Simulation summary

With MACE-MPA-0 (machine-learned potential), we obtain for NbAl2LiO6 [R3] an incompressibility of 139 GPa. With DFT (r2SCAN), we obtain for Ga2AlLaO6 [R-3] an average volume per atom of 12.4 Å³/atom.